Simulation summary

KScSe2 [R-3m]; SevenNet-0+D3(BJ) (machine-learned potential); heat of formation -1.70 eV per atom
Sc3Pb2 [R-3m]; GGA-PBEsol; heat of formation -0.27 eV per atom
SnCdAu2Te4 [I-42m]; PET-OMAD-S (machine-learned potential); heat of formation -0.09 eV per atom
ordered PdSe0.75S1.25 [P3m1]; rVV10; heat of formation -0.29 eV per atom
InZrSi2 [P4/mmm]; r²SCAN; heat of formation -0.06 eV per atom
antifluorite lithium sulphide; r²SCAN; heat of formation -1.54 eV per atom; vs experiment: formation enthalpy = -441 kJ/mol (298 K)
ordered Mg0.5Cd0.5Se [R3m]; GGA-PBEsol; heat of formation -0.89 eV per atom
Bi4Ba3O9 [R32]; GAM; heat of formation -1.63 eV per atom